Computed values

We ran LDA on HgIn4Sb4S (space group R3m) and found that its computed band gap is 0.00 eV.
We ran r2SCAN on GeO8Sc4 (space group C2/m) (remark: without LO-TO splitting) and found that its highest zone-center phonon is 718 cm-1.
We ran LDA on C2SiTi (space group P3m1) (at 3 gigapascals) and found that its computed smallest direct gap is 1.010 eV.
When AgCu3In (space group Cm) (at 5 gigapascals) is calculated with r2SCAN, the volume is 14.0 Å³/atom.